Simulation summary

r2SCAN meta-GGA gives Ni4PdPt3 (P4/mmm) a bulk modulus K of 223 GPa.

r2SCAN meta-GGA gives RbNaZnP2O7 (P21/c) a total magnetic moment per atom of 0.00 μB per atom.

r2SCAN meta-GGA predicts that the (11-21) surface plane of TaMnGe (P-62m) (remark: on the MnGe side of (11−21), with the saddle 0.69 eV below the gas) has a r2SCAN E_act for surface dissociation of H2 (gas-phase initial state) of 0 eV.

HSE06+D3 gives WSe7F48 (R-3) a calculated bandgap of 7.36 eV.

r2SCAN+rVV10 gives the (221) surface plane of antiperovskite Yb3SnO (Pm-3m) a surface energy per unit area of 1.40 J/m².

r2SCAN+rVV10 predicts that Ni3Te2 (P2_1/m) has a Wulff shape elongation of 1.15, a flatness of the equilibrium crystal shape of 1.524, a percentage area of the main crystallographic form in the equilibrium habit of 44 %, a weighted surface energy γ̄ (Wulff shape) of 0.68 J/m², a formation energy E_f of 5 nm NPs of -0.055 eV per atom and an equilibrium morphology sphericity of 0.83.

r2SCAN meta-GGA gives Sr2Co4GaSi3 (P4mm) a bulk modulus K of 79 GPa.

r2SCAN+rVV10 gives MgHgZn2Se4 (I-42m) a low-frequency dielectric constant of 10.7.